ZrRuPdSi2 in I-4m2
functional: PET-OMat-S (machine-learned potential)
wavenumber of the lowest-lying optical phonon at the Brillouin zone centre (negative if imaginary): 101.4 cm^-1

Zr₂P₂ClBr, two-dimensional (2D) nanosheet
functional: DFT (PBEsol)
wavenumber of the lowest-lying optical phonon at the Brillouin zone centre (negative if imaginary): 38.99 cm^-1

ilmenite-type MgTiO₃
functional: rigid-ion Morse (force field)
wavenumber of the lowest-lying optical phonon at the Brillouin zone centre (negative if imaginary): 215.1 cm^-1

tetragonal HfNbC₂ in P4/mmm, #123
functional: vdW-DF
wavenumber of the lowest-lying optical phonon at the Brillouin zone centre (negative if imaginary): 178.4 cm^-1

orthorhombic Cu₆GeGa in Pmm2, #25
functional: SevenNet-l3i5 (machine-learned potential)
wavenumber of the lowest-lying optical phonon at the Brillouin zone centre (negative if imaginary): 80.41 cm^-1

trigonal AgCuCl₂ in P3m1, #156, +2.4% (0001) biaxial strain
functional: MACE-MPA-0+D3(BJ) (machine-learned potential)
wavenumber of the lowest-lying optical phonon at the Brillouin zone centre (negative if imaginary): 20.52 cm^-1

MgCu2-type ZrW₂, -3.6% (001) biaxial strain
functional: MACE-MPA-0 (machine-learned potential)
wavenumber of the lowest-lying optical phonon at the Brillouin zone centre (negative if imaginary): 100.3 cm^-1

CuAu-ordered Ga2SbAs in P-4m2, +1.12% shear strain between [110] and [001]
functional: PET-MAD-S 1.6 (machine-learned potential)
wavenumber of the lowest-lying optical phonon at the Brillouin zone centre (negative if imaginary): 72.20 cm^-1

tetragonal Ba₂BiNbO₆ in I4/m, #87
functional: MACE-MPA-0 (machine-learned potential)
wavenumber of the lowest-lying optical phonon at the Brillouin zone centre (negative if imaginary): -44.18 cm^-1

alpha-Ti in P6₃/mmc, #194, +0.5% uniaxial deformation along [1-100]
functional: GFN1-xTB (tight binding)
wavenumber of the lowest-lying optical phonon at the Brillouin zone centre (negative if imaginary): 151.8 cm^-1

monoclinic Ga₄As₃F₃ in C2, #5
functional: PET-MAD-S 1.6 (machine-learned potential)
wavenumber of the lowest-lying optical phonon at the Brillouin zone centre (negative if imaginary): 68.49 cm^-1

fluorite-type LuH₂ in Fm-3m, #225
functional: DFT (PBE)
wavenumber of the lowest-lying optical phonon at the Brillouin zone centre (negative if imaginary): 952.2 cm^-1

tetragonal Ga₃As₂Bi in I-4m2, #119
functional: DFT (PBE)
wavenumber of the lowest-lying optical phonon at the Brillouin zone centre (negative if imaginary): 40.56 cm^-1

trigonal InGa₃Se₄ in P3m1, #156, -1% (0001) biaxial strain
functional: PBE+D3(BJ)
wavenumber of the lowest-lying optical phonon at the Brillouin zone centre (negative if imaginary): 20.33 cm^-1

delta-AuSn in P63/mmc
functional: CHGNet 0.3.0 (machine-learned potential)
wavenumber of the lowest-lying optical phonon at the Brillouin zone centre (negative if imaginary): 13.44 cm^-1

tetragonal TiTa₃O₈ in P4/mmm, #123
functional: MACE-MPA-0 (machine-learned potential)
wavenumber of the lowest-lying optical phonon at the Brillouin zone centre (negative if imaginary): -200.2 cm^-1